DFT results

[PBE] molybdenum(IV) sulfide (MoS2), freestanding sheet, +3.6% biaxial strain in its plane: electron affinity (EA) = 4.8 eV
[HSE06@PBE] cadmium(II) sulfide (CdS), freestanding sheet: electron affinity (EA) = 4.2 eV
[r2SCAN] BiSbSe3, freestanding sheet, +1.2% biaxial strain in its plane (remark: doubtful): electron affinity (EA) = 5.1 eV
[r2SCAN] HfW2S3Se3, freestanding sheet (remark: doubtful): electron affinity (EA) = 5.4 eV
[LDA] WMoSeS2Te, sheet (remark: doubtful): electron affinity (EA) = 4.8 eV
[HSE06@PBE] SnS2, sheet, -1.6% uniaxial strain along a shortest lattice vector: electron affinity (EA) = 5.0 eV
[HSE03] NiClI, sheet, +0.5% biaxial strain in its plane (remark: doubtful): electron affinity (EA) = 4.6 eV
[PBEsol] tin(II) oxide (SnO), freestanding sheet, +6% biaxial strain in its plane: electron affinity (EA) = 3.0 eV
[HSE06@PBE] germanium(II) sulfide (GeS), freestanding sheet: electron affinity (EA) = 3.1 eV
[vdW-DF-cx] Ba2SnGeS4, freestanding sheet (remark: doubtful): electron affinity (EA) = 1.9 eV
[PBEsol] Bi5SbSe9, freestanding sheet: electron affinity (EA) = 5.1 eV
[WC] SnGeSSe, freestanding sheet, -1% uniaxial strain along a shortest lattice vector: electron affinity (EA) = 3.9 eV
[PBEsol] bismuth trisulfide (Bi2S3), freestanding sheet, on the lattice of Bi2Se3: electron affinity (EA) = 5.7 eV
[PBEsol] HfSnN2Cl2, sheet (remark: doubtful): electron affinity (EA) = 4.9 eV
[revPBE] ZrPtS2Se2, sheet (remark: doubtful): electron affinity (EA) = 4.7 eV
[PBE] ordered In0.5Ga0.5Se, freestanding sheet (remark: doubtful): electron affinity (EA) = 4.6 eV
[PBEsol+D3(BJ)] MoSTe, sheet, -2% uniaxial strain along a shortest lattice vector (remark: doubtful): electron affinity (EA) = 4.8 eV
[r2SCAN] HfSTe, freestanding sheet, +1% biaxial strain in its plane (remark: doubtful): electron affinity (EA) = 4.6 eV
[PBE] aurous sulfate (Au2SO4), freestanding sheet: electron affinity (EA) = 4.2 eV
[PBE] tungsten(IV) sulfide (WS2), freestanding sheet: electron affinity (EA) = 3.9 eV
[HSE06] Sn3Se5S, freestanding sheet (remark: doubtful: the run may have ended in a false, metastable or unconverged electronic or spin state): electron affinity (EA) = 5.2 eV
[PBEsol] molybdenum(IV) selenide (MoSe2), freestanding sheet, on the lattice of MoS2: electron affinity (EA) = 3.8 eV
[PBE] Cu2MnBr6, freestanding sheet, +3% biaxial strain in its plane: electron affinity (EA) = 6.0 eV
[PBE+D3(BJ)] ordered InSe0.5S0.5, freestanding sheet (remark: doubtful): electron affinity (EA) = 4.5 eV